Simulation summary

At the HSE06//r²SCAN+rVV10 level, the rearranged, fluorinated (1̄11) surface of monoclinic HfO₂ with fluorine on it, after adsorbing 0.8 molecules of HF per square nanometer (A = 1.31 nm² per surface cell) (remark: a rebuilt layer, which a real surface needn't reach) shows a vacuum level shift relative to the unmodified surface, referenced to the electrostatic potential deep in the slab of -0.40 eV. According to DFT (r2SCAN), interstitial C in 3C-SiC (F-43m) (net spin 0 μB at charge +2 and 1 μB at charge +1) has a mass-weighted displacement ΔQ between charge states +2 and +1 of 1.03 amu^½ Å and a max. atomic displacement, +2/+1 of 0.07 angstrom.